Simulation summary

Within ωB97X-D3(BJ), the gas-phase ligand exchange MoO2(acac)2 + SiH(CH3)3 → MoH(O)2(acac) + Si(CH3)3(OC(CH3)(CHC(CH3)(O))) (acac: acetylacetonate) is found to have a Mo–O interatomic distance for the bond that reacts in the first reactant of 2.00 Å, a Mayer's bond order for the reacting molybdenum-oxygen bond in the first-listed reactant of 0.95, a q_Hirshfeld(Mo) in the first reactant of 0.93 e, a reacting Si-H bond distance in reactant 2 of 1.49 Å, a Mayer bond index for the Si-H bond that reacts in the second reactant of 0.94 and a Si Hirshfeld charge (reactant 2) of 0.36 e. Within ωB97X-D3(BJ), the gas-phase ligand exchange MoO2(acac)2 + AlCl3 → MoO2(acac)Cl + Al(acac)Cl2 (acac: acetylacetonate) is found to have a Mo–O interatomic distance for the bond that reacts in the first reactant of 2.00 Å, a Mayer's bond order for the reacting molybdenum-oxygen bond in the first-listed reactant of 0.95, a q_Hirshfeld(Mo) in the first reactant of 0.93 e, a reacting Al-Cl bond distance in reactant 2 of 2.07 Å, a Mayer bond index for the Al-Cl bond that reacts in the second reactant of 1.27 and an Al Hirshfeld charge (reactant 2) of 0.54 e. Within ωB97X-D3(BJ), the gas-phase ligand exchange MoO2I2 + CH3CH(CH3)OH → MoO2(CH3CH(CH3)O)I + HI is found to have a length of the newly formed Mo–O bond in the first product of 1.84 Å, a BO_Mayer(Mo–O) of the new bond in product 1 of 0.97, a Mo Hirshfeld charge (first product) of 0.86 e, a H–I internuclear separation for the new bond in the second-listed product of 1.61 Å and a Mayer bond index for the H-I bond formed in the second product of 0.99. TS3 of aqueous Mo-O bond cleavage in MoO2(OH)-OMoO2OH (a MoO3 cluster model) by H2O2 with its O-O bond intact (3 further explicit waters, etchant at 1 mol/L, a path on which the metal first binds the new group; at this point: H transfer) was studied in B3LYP-D4/C-PCM, where its Mo-O bond distance (bond to the leaving group) equals 1.915 Å and its imaginary frequency magnitude equals 752 cm^-1.